First-principles data

1. Na3BP2 (P21/c), interstitial Na: DD-RSH-CAM (remark: further charges may be stable) transition level above valence band (+1/0) 2.73 eV, transition level below conduction band (+1/0) 0.54 eV
2. barite (BaSO4), point defect O_{i}: DD-RSH-CAM transition level above valence band (+2/+1) 1.63 eV, transition level below conduction band (+2/+1) 9.03 eV, transition level above valence band (+1/0) 3.07 eV, transition level below conduction band (+1/0) 7.59 eV, transition level above valence band (0/-1) 4.62 eV, transition level below conduction band (0/-1) 6.04 eV
3. ordered BaSe0.8S0.2 (Immm, no. 71), point defect La_{Ba}, site 4i at 0 0 0.4: r²SCAN+rVV10 with HSE06 band edges transition level above valence band (+1/0) 2.80 eV, transition level below conduction band (+1/0) 0.04 eV
4. delafossite CuAlO2 (R-3m), C on O's site: HSE06 transition level above valence band (+1/0) 0.27 eV, transition level below conduction band (+1/0) 3.21 eV, transition level above valence band (0/-1) 1.66 eV, transition level below conduction band (0/-1) 1.83 eV, transition level above valence band (-1/-2) 2.45 eV, transition level below conduction band (-1/-2) 1.04 eV